{"compound": "bare Cu(111) surface", "system": "ordered monolayer of the thiol C12H26S (R-SH → RS* + ½ H2, R = dodecyl)", "method": "BEEF-vdW on rev-vdW-DF2 geometries", "remark": "not checked against measurements; without the metal adatoms that real thiolates bind; a small difference, which magnifies errors", "differential reaction energy per molecule from 3.64 to 4.55 molecules/nm² (negative = favorable) [eV]": -2.0, "differential reaction energy per molecule from 4.55 to 5.21 molecules/nm² (negative = favorable) [eV]": 0.1}
{"compound": "amorphous Al2O3 with 7.2 OH per nm²", "system": "inhibitor layer of trimethylamine (bound by NMe3 → NMe3*), 1.11 nm² cell", "method": "HSE06-D3(BJ)//r²SCAN+rVV10", "remark": "r2SCAN+rVV10 missed its lab check on layers' densities and losses; another form might fill its gaps; one patch of a glass that a learned potential made; the slab has a lower form; this layer may not form", "reaction energy per molecule for raising the grafting density from 0 to 0.9 nm⁻² [eV]": -1.35, "reaction energy per molecule for raising the grafting density from 0.9 to 1.8 nm⁻² [eV]": 0.21}
{"compound": "clean W(110) surface", "system": "inhibitor layer of iodoethane (bound by EtI → C2H4* + I* + ½ H2), surface cell area 1.48 nm²", "method": "rev-vdW-DF2//r²SCAN+rVV10", "remark": "r2SCAN+rVV10 missed its lab check on layers' densities and losses; the first product reacted further", "reaction energy per molecule for raising the grafting density from 0 to 0.7 nm⁻² [eV]": -3.06, "reaction energy per molecule for raising the grafting density from 0.7 to 1.3 nm⁻² [eV]": -3.07, "reaction energy per molecule for raising the grafting density from 1.3 to 2 nm⁻² [eV]": -2.98, "reaction energy per molecule for raising the grafting density from 2 to 2.7 nm⁻² [eV]": -2.12, "reaction energy per molecule for raising the grafting density from 2.7 to 3.4 nm⁻² [eV]": -0.26}
{"compound": "bare Ru(0001) surface", "system": "ordered monolayer of the carboxylic acid C12H24O2 (R-COOH → RCOO* + ½ H2, R = undecyl)", "method": "rev-vdW-DF2", "remark": "not checked against measurements; a small difference, which magnifies errors", "differential reaction energy per molecule from 3.97 to 4.54 molecules/nm² (negative = favorable) [eV]": -3.1, "differential reaction energy per molecule from 4.54 to 5.29 molecules/nm² (negative = favorable) [eV]": -1.3}
{"compound": "model SiOCH: methylated a-SiO2, 2.8 Si-CH3 nm⁻², 1.4 OH nm⁻²", "system": "inhibitor layer of dichlorodimethylsilane (bound by SiMe2Cl2 + H* → SiC2H6Cl* + HCl), surface cell area 1.45 nm²", "method": "r²SCAN+rVV10", "remark": "this method missed its lab check on layers' densities and losses; another form might fill its gaps; one patch of a glass that a learned potential made; the slab may have a lower form; this layer may not form", "reaction energy per molecule for raising the grafting density from 0 to 0.7 nm⁻² [eV]": -0.42, "reaction energy per molecule for raising the grafting density from 0.7 to 1.4 nm⁻² [eV]": 0.77}
{"compound": "bare Mo(110) surface", "system": "ordered monolayer of the phosphonic acid C12H27O3P (R-PO(OH)2 → RPO3* + H2, R = dodecyl)", "method": "r²SCAN+rVV10 on rev-vdW-DF2 geometries", "remark": "not checked against measurements; a small difference, which magnifies errors", "differential reaction energy per molecule from 3.58 to 4.09 molecules/nm² (negative = favorable) [eV]": -3.4, "differential reaction energy per molecule from 4.09 to 4.77 molecules/nm² (negative = favorable) [eV]": -4.2}
{"compound": "clean TiN(100)", "system": "inhibitor layer of 1,2-ethanedithiol (bound by ethanedithiol → C2H5S2* + ½ H2), surface cell area 1.78 nm²", "method": "r²SCAN+rVV10", "remark": "this method missed its lab check on layers' densities and losses", "reaction energy per molecule for raising the grafting density from 0 to 0.6 nm⁻² [eV]": -2.02, "reaction energy per molecule for raising the grafting density from 0.6 to 1.1 nm⁻² [eV]": -2.16, "reaction energy per molecule for raising the grafting density from 1.1 to 1.7 nm⁻² [eV]": -2.03, "reaction energy per molecule for raising the grafting density from 1.7 to 2.2 nm⁻² [eV]": -2.17, "reaction energy per molecule for raising the grafting density from 2.2 to 2.8 nm⁻² [eV]": -2.15, "reaction energy per molecule for raising the grafting density from 2.8 to 3.4 nm⁻² [eV]": -1.62}
{"compound": "bare monoclinic HfO2(-111) substrate", "system": "ordered monolayer of the thiol C11H24S (R-SH → RS* + H*, R = undecyl, H* on a surface anion)", "method": "optB88-vdW on rev-vdW-DF2 geometries", "remark": "not checked against measurements; a small difference, which magnifies errors; at one density or more, protons moved, so the layer isn't quite the equation's product", "differential reaction energy per molecule from 2.29 to 4.58 molecules/nm² (negative = favorable) [eV]": -2.1}